First-principles data

[HISS] tetragonal TaCo4Ga3 [I4/mmm], (100)-oriented surface, 8.2 Å thick film (remark: doubtful: it includes the strain energy of another functional's geometry): surface energy σ = 1.5 J/m2
[PET-OMAD-S (machine-learned potential)] orthorhombic HfTi3C2N2 [Pmmm], neutral vacant Hf site, 32-atom supercell, referenced to the pure elements: defect formation energy = 6.8 eV
[PBEsol] SrSnO3 [Imma], P substituting for O (4-fold site), 4.17% P: net spin magnetic moment per cell = 1 μ_B, largest atomic spin magnetic moment = 0.426 μ_B
[PBEsol] tetragonal HfZr4C4 [I4/m]: near-Fermi-level density of states (DOS, window half-width ≈ 0.2 eV) = 0.264 states/eV per atom, Hill-averaged shear modulus G_H = 143.3 GPa, Young's modulus (Voigt–Reuss–Hill average) = 345.8 GPa, elastic modulus C11 = 397.0 GPa, elastic modulus C12 = 90.83 GPa, elastic modulus C13 = 86.67 GPa
[r²SCAN] tetragonal Be4B [P4/nmm], neutral vacant Be site (11-fold site), 40-atom supercell, B-rich conditions (remark: doubtful): defect formation energy = 1.0 eV
[r²SCAN] tetragonal RuRh2Pd [P4/mmm], (110)-oriented surface, 5.7 Å thick film: average distance from each atom to its closest neighbor = 2.616 Å, distance between the top and bottom atomic planes of the slab = 3.873 Å, shortest interatomic distance = 2.570 Å
[r²SCAN+D4] rhombohedral SrI2 [R-3m], nanosheet, 3L: E_vac − E_CBM = 2.6 eV
[mBEEF] tetragonal Ta8Nb [I4/mmm], (110)-oriented surface, 20.9 Å thick film: near-Fermi-level density of states (DOS, window half-width ≈ 0.2 eV) = 1.393 states/eV per atom
[r²SCAN+D3(BJ)] orthorhombic BaAlGaSe4 [Ama2]: average volume per atom = 29 Å^3/atom
[HISS] tetragonal CaRhSi [P4/nmm], (100)-oriented surface, 10.2 Å thick film: near-Fermi-level density of states (DOS, window half-width ≈ 0.2 eV) = 0.372 states/eV per atom
[PBEsol] Nb4ZnC2P [P-6m2], neutral P vacancy, 32-atom cell: near-Fermi-level density of states (DOS, window half-width ≈ 0.4 eV) = 0.387 states/eV per atom
[r²SCAN+SOC] tetragonal TiRuAl5 [P4/mmm], Hf dopant on a Ti site, site fraction 1/4: substitution energy E_sub = -0.1 eV
[PBEsol] Rh3Ni7 [C2/m]: average volume per atom = 11 Å^3/atom
[PBEsol] orthorhombic SrTiSi2O7 [Cmcm], Fe dopant on a Si site, site fraction 1/8 (remark: doubtful: the cell isn't fully relaxed): substitution energy E_sub = 6.4 eV
[HSE06] Sc2Te3 [Fddd], (100) surface, 4.1 Å film: calculated lowest direct band-gap energy E_dir = 1.596 eV
[EV93] tetragonal Ti9ZnIn2 [P4/mmm], neutral Zn antisite on the In site, simulation box of 24 atoms: near-Fermi-level density of states (DOS, window half-width ≈ 0.4 eV) = 1.277 states/eV per atom